PBEsol predicts that CdZr₄GeC₂ (space group P6̄m2, No. 187) has an electronic density of states near the Fermi level (within about 0.2 eV) of 0.509 states/eV per atom.
r2SCAN gives CuSr₂Cl₄I₂ (space group I4/mmm, No. 139) (under 1.5 GPa) (remark: doubtful) a V/N of 30.2 Å3/atom.